Simulation summary

Crystal	System	Functional	Remark	Result
gaseous ZnMe(OAc)	name: (acetato)(methyl)zinc	CCSD(T)//ωB97X-D3(BJ)	not checked against measurements	vertical ionization energy 10.30 eV; adiabatic ionization energy 9.60 eV
gaseous CoCp(thf)	name: (cyclopentadienyl)(tetrahydrofuran)cobalt	B2GP-PLYP-D3(BJ)//ωB97X-D3(BJ)	not checked against measurements	vertical ionization energy 5.93 eV; adiabatic ionization energy 5.83 eV
gaseous Mo(NtBu)(NH2)	name: amido(tert-butylimido)molybdenum	CCSD(T)//ωB97X-D3(BJ)	not checked against measurements	vertical ionization energy 7.37 eV; adiabatic ionization energy 6.59 eV; vertical electron affinity 0.77 eV; adiabatic electron affinity 0.90 eV; anion vertical detachment energy 0.86 eV
gaseous NbF5(PMe3)	name: pentafluoro(trimethylphosphine)niobium	ωB97M-V//ωB97X-D3(BJ)	not checked against measurements	vertical ionization energy 10.14 eV; adiabatic ionization energy (the cation is in loosely held pieces) 8.62 eV; vertical electron affinity 0.68 eV; adiabatic electron affinity 1.47 eV; anion vertical detachment energy 2.10 eV
gaseous Al(OH)(Me-amd)2	name: bis(N,N'-dimethylacetamidinato)(hydroxo)aluminium	B2GP-PLYP-D3(BJ)//ωB97X-D3(BJ)	not checked against measurements	vertical ionization energy 7.54 eV; adiabatic ionization energy 7.10 eV
gaseous HNsBu2	name: di-sec-butylamine	CCSD(T)//ωB97X-D3(BJ)	-	vertical ionization energy 8.36 eV; adiabatic ionization energy 7.69 eV
gaseous TeMe(OSiMe3)	name: methyl(trimethylsiloxo)tellurium	r2SCAN-D4//ωB97X-D3(BJ)	not checked against measurements	vertical ionization energy 7.65 eV; adiabatic ionization energy 7.31 eV; adiabatic electron affinity 1.00 eV; anion vertical detachment energy 2.17 eV
gaseous Hf(OMe)3(OSiMe3)	name: trimethoxo(trimethylsiloxo)hafnium	r2SCAN-D4//ωB97X-D3(BJ)	not checked against measurements	vertical ionization energy 8.46 eV; adiabatic ionization energy 8.53 eV
gaseous CoCp(C2Me2)(CO)	name: (2-butyne)(carbonyl)(cyclopentadienyl)cobalt	ωB97M-V//ωB97X-D3(BJ)	not checked against measurements; the double hybrid and the other functionals disagree	vertical ionization energy 6.84 eV; adiabatic ionization energy 6.19 eV; adiabatic electron affinity (the anion is rearranged) 0.94 eV
gaseous ZnEt2(OH2)	name: aquadiethylzinc	CCSD(T)//ωB97X-D3(BJ)	not checked against measurements	vertical ionization energy 8.31 eV; adiabatic ionization energy 7.63 eV
gaseous MnBr2	name: manganese dibromide	r2SCAN-D4//ωB97X-D3(BJ)	not checked against measurements; this method's vertical and adiabatic electronic energies are in an impossible order, so at least one is poor	vertical ionization energy 9.71 eV; adiabatic ionization energy 10.06 eV
gaseous Cu(acac)(PMe3)	name: (acetylacetonato)(trimethylphosphine)copper	r2SCAN-D4//ωB97X-D3(BJ)	not checked against measurements; the double hybrid and the other functionals disagree	vertical ionization energy 6.76 eV; adiabatic ionization energy 6.33 eV
gaseous Ti(NCO)(NMe2)3	name: tris(dimethylamido)(isocyanato)titanium	B2GP-PLYP-D3(BJ)//ωB97X-D3(BJ)	not checked against measurements	vertical ionization energy 8.17 eV; adiabatic ionization energy 7.32 eV; adiabatic electron affinity 0.58 eV; anion vertical detachment energy 1.20 eV
gaseous Y(OMe)3	name: trimethoxoyttrium	CCSD(T)//ωB97X-D3(BJ)	not checked against measurements	vertical ionization energy 9.50 eV; adiabatic ionization energy 8.86 eV; vertical electron affinity 0.25 eV; adiabatic electron affinity 0.47 eV; anion vertical detachment energy 0.69 eV
gaseous Al(NEtMe)2	name: bis(ethylmethylamido)aluminium	CCSD(T)//ωB97X-D3(BJ)	not checked against measurements	vertical ionization energy 7.07 eV; adiabatic ionization energy 5.73 eV; vertical electron affinity 0.78 eV; adiabatic electron affinity 1.24 eV; anion vertical detachment energy 1.57 eV
gaseous LaH(OiPr)2	name: hydridodiisopropoxolanthanum	PBE0-D3(BJ)//ωB97X-D3(BJ)	not checked against measurements	vertical ionization energy 7.89 eV; adiabatic ionization energy (the cation is rearranged) 6.59 eV; vertical electron affinity 0.55 eV; adiabatic electron affinity 0.60 eV; anion vertical detachment energy 0.71 eV